Calculated properties

[LAK on r²SCAN geometries] reduced-density amorphous InGaZnO₄ (ρ = 4.75 g cm⁻³), O atom (bonded to 2 In and 2 Zn; to 1 In and 2 Zn without the defect; 3.63 Å from the defect) at an O vacancy (charge 0; the missing O was bonded to 3 In; nearest metals In at 1.9 Å, In at 2.1 Å, In at 2.4 Å, Ga at 3.3 Å and Ga at 3.6 Å) (remark: such values missed their lab check; a learned potential made the glass): ¹⁷O QCC (C_Q) = -2.11 MHz